| Crystal | Space group | Case | Functional | Remark | Result |
|---|---|---|---|---|---|
| ordered GaTe0.5Se0.5 | R3m | -1.2% biaxial strain parallel to (0001) | DFT (LDA) | without LO-TO splitting | top zone-centre optical mode 300 1/cm |
| AgBi2S3Br | P2_1/m | -2.4% strain applied along the [100] axis | MS2 | - | harmonic mean of the directional hole effective masses 0.494 m0 |